Calculated properties

Calculations on TlTh2 (I4/mcm) with PBEsol + spin-orbit coupling yield a ħω_p,a of 2.6 eV and a Drude plasma energy ħω_p in the c direction of 3.6 eV.